Simulation summary

Crystal & Space group & System & Method & Remark & Result \\
\hline
InNbO6Sr2 & P21/c & Mg_In center, at the chemical potential limit most favorable to the defect & r2SCAN with HSE06 band edges & - & energy of formation for net charge 0 with the electron chemical potential at the VBM 1.35 eV \\
Na3ScPu2Se6 & C2/m & - & r2SCAN+rVV10 shifted to the HSE06 gap & - & calculated onset–gap separation (E_onset − E_gap) 0.88 eV; absorption threshold for vertical transitions at α = 10 μm⁻¹ 3.41 eV; ideal PCE at 0.5 μm absorber thickness (direct transitions only) 4.9 % \\
Ti2CoPt & P4/mmm & - & r2SCAN + SOC & - & Ti orbital moment for magnetization along [110] 0.005 Bohr magnetons; Co orbital moment for magnetization along [110] 0.044 Bohr magnetons; Pt orbital moment for magnetization along [110] 0.026 Bohr magnetons \\
AgSr6Zn & I4/mmm & - & DFT-r2SCAN & - & DOS at E_F 0.60 per eV per atom \\
AlBCu2S4 & I-4 & - & GW (G₀W₀@r2SCAN) & - & calculated minimum vertical gap between the valence and conduction bands 3.20 eV; calculated band-gap energy (incl. SOC) 3.19 eV; calculated smallest direct gap including spin–orbit coupling (SOC) 3.19 eV \\
AlO6Y3 & Cmc21 & Al_i center & r2SCAN with HSE06 band edges & further charges may be stable & emission linewidth at 300 K for hole capture by the +1 charge state 0.75 eV \\
BaYAuSe3 & P21/m & - & r2SCAN+rVV10 & - & electric field gradient V_zz at Au 11.3 ×10²¹ V/m²; gold electric field gradient (EFG) asymmetry parameter 0.12; absolute value of the nuclear quadrupole coupling constant of gold 150 MHz; max. NQR freq. (Au) 75.2 MHz \\
phosphorus pentoxide & Fdd2 & temp. 300 K & DFT-r2SCAN & - & 50% thermal conductivity accumulation frequency at 100 nm grain size 157 1/cm; 90% thermal conductivity accumulation frequency at 100 nm grain size 436 1/cm \\
Ir2TaV & P4/mmm & - & DFT-r2SCAN & - & electric field gradient V_zz at Ta -3.14 ×10²¹ V/m²; tantalum electric field gradient (EFG) asymmetry parameter 0.31; absolute value of the nuclear quadrupole coupling constant of tantalum 241 MHz; max. NQR freq. (Ta) 51.1 MHz \\
CuMn2O6 & P-31m & - & DFT-r2SCAN & - & mean-field ordering temperature 585 K; T_CW 585 K; spin-wave stiffness 994 meV Å²; exchange stiffness 14 pJ/m \\
Au2Mg7 & P-3m1 & 197Au Mössbauer resonance & DFT-r2SCAN & - & gold quadrupole splitting Δ 0.98 mm/s; electric field gradient V_zz at Au 9.28 ×10²¹ V/m²; gold electric field gradient (EFG) asymmetry parameter 0.00 \\
IrMnO6Sc & P-31c & - & r2SCAN+U & - & universal elastic anisotropy index 0.61 \\
Ca2ClO4V & Pbcm & Mo_V center, at the chemical potential limit most favorable to the defect & r2SCAN with HSE06 band edges & further charges may be stable & energy of formation for net charge +1 with the electron chemical potential at the VBM -2.84 eV; energy of formation for net charge 0 with the electron chemical potential at the VBM 0.75 eV \\
InAlAs2(110) covered by Ti & - & - & DFT-r2SCAN & - & interface energy -0.94 J m⁻² \\
non-crystalline Si4N2O5 & - & C_N center & DFT-HSE06 & this method failed its lab check in oxides; a learned potential made the glass; HSE06 spreads holes too much in silica; often metastable; the carrier often lies away from the defect & standard deviation of the thermodynamic transition level ε(+2/+1) with respect to the VBM, over sites 0.55 eV \\
Ti2GaC(10-10)/rhombohedral GeTe(11-20) & - & - & r2SCAN+rVV10 with HSE06 band edges & this method failed a lab check: a barrier's change between two metals on one substrate & hole Schottky barrier -0.03 eV \\
SnGe7Te8 & R3m & As on Ge's site, site 9b at 0.17 0.83 0.33, in the growth that favours it most & r2SCAN+rVV10 with HSE06 band edges & - & defect formation energy with E_F halfway between the VBM and CBM 0.78 eV \\
BaSnZn & P63/mmc & mobile electrons & r2SCAN + SOC & The undoped crystal's own electrons and holes change the coefficient by 10 μV/K or more up to 10²¹ per cm³ at 300 K, up to 10²¹ at 600 K and up to 10²¹ at 900 K, and the second set's often at heavier doping and lower temperature too. Those values hang on the overlap, and on giving electrons and holes the same relaxation time. r2SCAN can close a real gap & thermoelectric power (TEP) at 300 K with doping of 1e+18 per cubic centimetre -6 uV/K; thermoelectric power (TEP) at 300 K with doping of 1e+19 per cubic centimetre -6 uV/K \\
CaNi2Si & P63/mmc & neutral Si vacancy, Si-rich & DFT-r2SCAN & ends as Ni on Si's site, 4.6 Å from a vacancy of Ni & formation enthalpy 2.90 eV \\
Co3Ir & Cmmm & 193Ir Mössbauer resonance & DFT-r2SCAN & - & iridium quadrupole splitting Δ -1.57 mm/s; electric field gradient V_zz at Ir -9.90 ×10²¹ V/m²; iridium electric field gradient (EFG) asymmetry parameter 0.39 \\
Cu2HgSiSe3S & Cm & - & DFT-r2SCAN & - & rms vibrational amplitude of copper along a single axis at T = 298 K 0.136 Å; rms vibrational amplitude of mercury along a single axis at T = 298 K 0.150 Å; rms vibrational amplitude of silicon along a single axis at T = 298 K 0.090 Å; rms vibrational amplitude of selenium along a single axis at T = 298 K 0.102 Å; rms vibrational amplitude of sulfur along a single axis at T = 298 K 0.102 Å \\
Au6Hf2In & C2/m & - & DFT-r2SCAN & - & hafnium electric field gradient (EFG) asymmetry parameter 0.65 \\
Ca2IrRh3Sb4 & P-4m2 & - & DFT-r2SCAN & - & C66 12.4 GPa \\
ordered SnTe0.2S0.8 & C2/m & p-type conduction & r2SCAN + SOC & The undoped crystal's own electrons and holes change the coefficient by 10 μV/K or more up to 10¹⁹ per cm³ at 300 K, up to 10¹⁹ at 600 K and up to 10²⁰ at 900 K, and the second set's often at heavier doping and lower temperature too. Those values hang on the gap, and on giving electrons and holes the same relaxation time. r2SCAN can close a real gap. HSE06 gives these bands no gap & largest ratio of power factor to scattering time at 900 K with a thermopower of at least 100 μV/K in magnitude 64 ×10¹⁰ W/(m K² s) \\